Calculated properties

Task: estimate the rev-vdW-DF2 result for substitutional Rh at a lattice site 0.7 Å below the stepped Mo(321) surface.
Answer: vertical position of Rh above the clean surface's outermost atoms -0.84 Å, off-center displacement of Rh 0.09 Å, minimum Rh–Mo interatomic distance 2.56 Å, QTAIM charge of Rh -0.82 e and maximal displacement magnitude among host atoms 0.06 Å